Simulation summary

At the HSE level, Zn4AsP7 (P1) (remark: doubtful: it includes the strain energy of another functional's geometry) shows an energy of mixing from ZnP2 and ZnAs2 in the Pna21 structure of 10.92 meV/atom.